Crystal, Symmetry, Case, Functional, Remark, Result
gas-phase reaction CoCp(CO)2 → Co(CO)2 + Cp, -, -, r2SCAN-D4//PBE0-D3(BJ), not checked against measurements, reaction enthalpy at 298 K 367.7 kJ/mol
isolated neutral Ni–Ge diatomic system, -, lowest-energy spin-unrestricted solution found, scalar-relativistic MP2, "less sure, as one determinant describes the pair poorly; unlike r2SCAN's", net number of unpaired spins (2 Å apart) 2
"clean NiSi(010) (Pnma setting, b the shortest axis)", -, "Ga atom (bonded to 3 C, and to 2 Ni of the surface) of intact adsorbed GaMe3, at a coverage of 0.89/nm²", r2SCAN on r2SCAN+rVV10 geometries, "the thin slab distorts; the surface is metastable, as it has a lower form; at best metastable, as a reacted form is lower", "Bader charge of Ga (ground state) 1.08 e; Bader charge of Ga (with the core hole, counting its charge) 1.16 e; adsorbate's gain of Bader electrons with the core hole (which overstates the charge transfer) 0.74"
clean (2 × 1) Si(001) surface, -, "band of the antisymmetric C-H stretch of CH3 bonded to Si (2 modes per cell) at the reacting site after the step SiH3CH3(g) → SiH2CH3* + H* (at neighbouring atoms of two dimers in one row (bare Ge and bare Ge)), cell area 2.4 nm²", DFT-PBEsol, "not checked against measurements; the product may have lower forms; rough, from few k-points", "infrared intensity (per cell, summed over both in-plane directions) 0.4 km/mol"
gaseous CuH(hfac), -, name: (hexafluoroacetylacetonato)hydridocopper, ωB97M-V//ωB97X-D3(BJ), -, C 2p share of the orbital emptied by vertical ionization 54 %; O 2p share of the orbital emptied by vertical ionization 40 %; root-mean-square radius of the orbital emptied by vertical ionization 1.7 Å
interstitial F in amorphous Ga-Zn oxide (Ga:Zn = 2:1), -, "at a site where it rests at charge -1 as a fluoride ion, with F bonded to Ga at 1.87 Å, Fermi level at the conduction band minimum, against ½F2", DFT-r2SCAN, a learned potential made the glass; not checked against measurements; one site in one model, formation energy (charge -1) -3.54 eV
amorphous In-Ga-Zn oxide (In:Ga:Zn = 3:1:2), -, "O atom (bonded to 3 In at 2.02 to 2.14 Å), defect-free, quenched sample 4", r2SCAN with semicore states, such values missed their lab check; a learned potential made the glass, quadrupole coupling C_Q of ¹⁷O 5.78 MHz
gas-phase dissociative electron attachment e⁻ + SiMe3(NiPr2) → SiMe3 + NiPr2⁻, -, -, PBE0-D3(BJ)//ωB97X-D3(BJ), not checked against measurements, thermochemical threshold energy at 0 K 3.08 eV
interstitially N-doped Σ9 (114)[1-10] symmetric tilt GB of bcc Mo, -, "1 N/(0.21 nm² GB), tension ⊥ GB, T = 0 K, fixed lateral cell, 36-site bicrystal, min. width 4.5 Å, GB–GB distance 14 Å, ε vs. clean bicrystal length, tension > 0", RPBE, -, normal stress (at 0% strain) -3.6 GPa; normal stress (at 3% strain) 7.5 GPa; normal stress (at 6% strain) 16.1 GPa; normal stress (at 9% strain) 22.5 GPa; normal stress (at 10.5% strain) 25.1 GPa; normal stress (at 11.25% strain) 26.2 GPa
a-In-Zn-O (cation ratio In:Zn = 1:2), -, "Zn atom (neighbours O at 1.90, 1.91 and 1.92 Å; nearest metal Zn at 2.92 Å), defect-free, melt-quenched sample 2", LAK ΔSCF on r2SCAN geometries, not checked against measurements; a learned potential made the glass, core-level Zn 2p binding-energy shift (relative to its element's mean in the defect-free film) 0.64 eV
initially clean TiN(100) after adsorption of 11.2 H atoms per nm², -, 0.71 nm² surface cell, RPBE//r2SCAN+rVV10, "a rebuilt layer, which a real surface needn't reach", work function 2.43 eV; change in work function from the unmodified surface -0.20 eV
Si dangling bond (backed by two O and one Si) with added Cl near the interface of SiO2 on Si(110), -, "z = 1.4 Å into amorphous SiO2, with z = 0 at interface 1", HISS, one site in one model; shallow levels aren't counted; a lower structure may be missing, stable charge across the gap of Si 0.00 e
polar orthorhombic (Pca21) ZrO2 with Ga on 12.5% of the cation sites and compensating vacancies on 3.12% of the O sites, -, "stress-free, one quasi-random Zr28Ga4O62 cell", r2SCAN+rVV10, not checked against measurements; the polar phase is strongly distorted, lattice constant a 5.262 Å; lattice constant b 5.043 Å; lattice constant c 5.077 Å
a-In–Ga–Zn–O with cation ratio In:Ga:Zn = 2:1:1, -, "Ga atom (bonded to 4 O; 2.35 Å from the defect) at interstitial H (charge +1; as a hydroxyl; nearest metals Zn at 2.2 Å, Ga at 2.4 Å, Zn at 2.4 Å, In at 2.6 Å and In at 2.8 Å)", DFT-r2SCAN, "not checked against measurements; a learned potential made the glass; without the cell's charged background, about 0.2 eV higher per unit of positive charge; with the core hole its sign may differ", initial-state Ga 1s binding-energy shift (relative to its element's mean in the defect-free film) 0.06 eV; initial-state Ga 1s binding-energy shift (relative to the same atom without the defect) 0.22 eV
one Au atom on unsupported 1T-PtSe2 monolayer with one missing Pt atom, -, -, rev-vdW-DF2 on r2SCAN+rVV10 geometries, the same calculation in r2SCAN+rVV10 missed its lab check, energy relative to the free atom (at the transition state for passing through) -1.46 eV; energy relative to an adatom on the pristine sheet (at the transition state for passing through) -0.06 eV
reaction Rh(acac)(cod)(g) + 53/2 O3(g) → Rh(s) + 13 CO2(g) + 7 H2(g) + 53/2 O2(g) + 5/2 H2O(g), -, "acac: acetylacetonate, cod: 1,5-cyclooctadiene", r2SCAN+rVV10//rev-vdW-DF2, "this method missed its lab check, putting depositions too far uphill", electronic reaction energy -98.59 eV; reaction free energy with each gas at 1 bar (200 °C) -113.80 eV; reaction free energy with each gas at 1 bar (300 °C) -116.78 eV; reaction free energy with each gas at 1 bar (400 °C) -119.73 eV
fluorinated α-Al2O3(0001) with 15.3 F/nm², -, "reaction Al* + 3 F* + 2 HI(g) → Al vacancy + AlFI2(g) + 2 HF(g) at a top Al atom (originally bonded to 3 O and 3 F), 1.37 nm² surface cell", r2SCAN+rVV10, this method missed its lab check on which materials etch, overall reaction energy per atom removed 5.50 eV
splitting of a free SiF3(O2CH) molecule into neutral SiF2(O2CH) and F fragments, -, -, r2SCAN-D4//ωB97X-D3(BJ), not checked against measurements, bond dissociation energy at 0 K 6.66 eV
loss of F⁺ from gas-phase C3F6⁺ leaving neutral CF3CFCF, -, parent molecule: hexafluoropropene, ωB97M-V//ωB97X-D3(BJ), not checked against measurements, dissociation energy at 0 K 12.62 eV
pristine Ru(0001), -, "S atom (bonded to H and C, and to 2 Ru of the surface) of intact adsorbed MeSH, at a coverage of 0.99/nm²", RPBE ΔSCF on r2SCAN+rVV10 geometries, "its lab check passed, but had no case like this; at best metastable, as a reacted form is lower", "core-level S 2p3/2 binding energy (from the Fermi level, calibrated to one measured line) 164.12 eV"
CH2CC(ads) → CHCC(ads) + H(ads) on Si-terminated TaSi2(10-12), -, -, optB88-vdW//rev-vdW-DF2, not checked against measurements; the surface itself rearranges, reaction energy (each species adsorbed separately) -0.22 eV
perovskite (SrTiO3)_4 containing 1 substitutional Hf at Ti positions, -, "(001) film commensurately strained to SrRuO3, P1 symmetry, pseudocubic coordinates with a ≤ b", DFT (LDA), "not checked against measurements; functionals give different space groups; for one orientation of the dopants; the cell is polar, so this may be a frozen ferroelectric's response; omits the quantum motion that keeps real SrTiO3 non-polar; includes local shifts around the defects", ionic polarization from formal charges 8.4 μC/cm²
monoclinic zirconium dioxide, -, -, HSE06 (partly with r2SCAN force constants), -, highest phonon frequency 24.6 THz; direction-averaged longitudinal sound speed 7.72 km/s
β-silicon nitride, "P63/m, No. 176", "Ta_{i}, charge -2, spin 1/2, about C1 symmetry, nucleus: Si with 4 N at 1.73 to 1.76 Å, 3.51 Å from the atom with the most spin", DD-PBE0 on HSE06 geometries, "a lower, rearranged state exists", net spin on the atom (in its Voronoi cell) 0.006 electrons
an isolated pair of neutral B and Al atoms, -, lowest electronic state found, scalar-relativistic r2SCAN, -, highest occupied orbital energy (1.3 Å apart) -5.26 eV; highest occupied orbital energy (1.4 Å apart) -5.45 eV; highest occupied orbital energy (1.5 Å apart) -5.63 eV; highest occupied orbital energy (1.6 Å apart) -5.80 eV; highest occupied orbital energy (1.8 Å apart) -5.44 eV
a-In-Ga-O (cation ratio In:Ga = 3:1), -, "In atom (bonded to 6 O; 3.73 Å from the defect) at interstitial H (charge +1; as a hydroxyl; nearest metals In at 2.4 Å, Ga at 2.6 Å, In at 2.7 Å, In at 2.9 Å and Ga at 3.2 Å)", HSE06 on r2SCAN geometries, "such values missed their lab check, which had only other elements; a learned potential made the glass", quadrupole coupling C_Q of ¹¹⁵In -253 MHz
isolated neutral Mg–Br diatomic system, -, energetically lowest electronic state obtained, scalar-relativistic r2SCAN, -, highest occupied orbital energy (0.5 Å apart) -1.93 eV; highest occupied orbital energy (0.7 Å apart) -2.23 eV; highest occupied orbital energy (0.8 Å apart) -2.59 eV; highest occupied orbital energy (0.9 Å apart) -2.77 eV; highest occupied orbital energy (1 Å apart) -2.93 eV; highest occupied orbital energy (1.1 Å apart) -3.13 eV
product complex for the gas-phase ligand-exchange reaction MoOCl4 + Al(C2H5)3 → MoO(C2H5)Cl3 + Al(C2H5)2Cl, -, 2S+1 = 1, ωB97X-D3(BJ), -, Al-Cl distance (bond that the reaction forms) 2.26 Å; Al-Cl Mayer bond order (bond that the reaction forms) 0.69
a-In-Ga-O (cation ratio In:Ga = 1:2), -, "Ga atom (neighbours O at 1.86, 1.89, 2.00, 2.03, 2.08 and 2.24 Å; nearest metal Ga at 2.77 Å; 4.28 Å from the defect) at interstitial H (charge 0; as H on metal; nearest metals Ga at 2.0 Å, Ga at 2.7 Å, Ga at 2.8 Å, Ga at 3.0 Å and Ga at 3.1 Å)", DFT-r2SCAN, a learned potential made the glass; this form is never the stable one in HSE06, net s spin on the atom (in its PAW sphere) 0.001 electrons; net p spin on the atom (in its PAW sphere) 0.001 electrons; net d spin on the atom (in its PAW sphere) 0.000 electrons
the aqueous cleavage of the Si-N bond of SiF3-NHSiH3 (a cluster model of silicon nitride) by acetic acid, -, "3 further explicit waters, etchant at 1 mol/L, associative path", PBE0-D3(BJ)/SMD//B3LYP-D4, this method missed its lab check, "Gibbs energy of the fifth transition state relative to the separated reactants (Si-N breaks, 25 °C) 26.5 kJ/mol; Gibbs energy of the product complex relative to the separated reactants (25 °C) -21.4 kJ/mol"
Hacac adsorbed on Ru/Si-terminated CsCl-type RuSi(110), -, Hacac: acetylacetone (enol), detailed balance with unit sticking on optB88-vdW//rev-vdW-DF2, the same calculation in rev-vdW-DF2 missed its lab check on binding energies, log10 of the desorption rate constant in s⁻¹ (200 °C) 10.0; log10 of the desorption rate constant in s⁻¹ (300 °C) 11.6; log10 of the desorption rate constant in s⁻¹ (400 °C) 12.7
the aqueous cleavage of the Nb-O bond of NbO(OH)2-ONbO(OH)2 (a cluster model of Nb2O5) by acid hydrolysis with H3O⁺, -, "3 further explicit waters, etchant at 1 mol/L, hydrolysis", ωB97M-V/C-PCM//B3LYP-D4, "this method missed its lab check; includes the metal's uptake of water; the metal may hold too few waters; forms with a further bridge, which can be much lower, were left out", Gibbs energy of the reactant complex relative to the separated reactants (25 °C) -24.9 kJ/mol; Gibbs energy of the product complex relative to the separated reactants (25 °C) 48.7 kJ/mol